Simulation summary

compound; case; functional; remark; F 1s BE shift (reference: F attached to H in HF vapor) [eV]
hydroxyl-covered monoclinic HfO2(001) with a bridging OH density of 7.6 × 10¹⁴ cm⁻²; "F atom (bonded to H, and to Hf of the surface; donating an H bond to O) of intact adsorbed HF, adsorbed at a surface density of 0.95 × 10¹⁴ per cm²"; HSE06 ΔSCF on r2SCAN+rVV10 geometries; "not checked against measurements; at best metastable, as a reacted form is lower"; -3.02